Calculated properties

| formula | symmetry | system | functional | result |
|---|---|---|---|---|
| NiGa2Al | Cmcm | - | r2SCAN meta-GGA | electronic density of states near the Fermi level (within about 0.2 eV) 0.237 states/eV per atom |
| Ca4LaY3Te7S | P1 | close pair | r2SCAN meta-GGA | electronic density of states near the Fermi level (within about 0.4 eV) 0.411 states/eV per atom; pairwise interaction energy ΔE_int (positive = repulsive) -0.140 eV |